First-principles data

compound & space group & theory & result \\
\hline
KNa5V2O2S6 & P21 & DFT-HSE06 & calculated lowest direct bandgap 3.00 eV; calculated density 2.22 g/cm^3; E$_{hull}$ (compound itself excluded from the hull) 12 meV/atom \\
monoclinic TlAl$_{2}$As$_{3}$ & Cc, monoclinic & DFT-HSE06 & calculated lowest direct bandgap 1.37 eV \\
YBiZrO5 & R3m & DFT-HSE06 & calculated lowest direct bandgap 4.55 eV \\
NaPt2S3 & R-3m & optB86b-vdW & calculated lowest direct bandgap 0.95 eV \\